First-principles data

Formula	Space group	Method	Cell volume per atom [Å^3/atom]
TiCu$_{3}$Al	Cmcm	PBEsol	12.8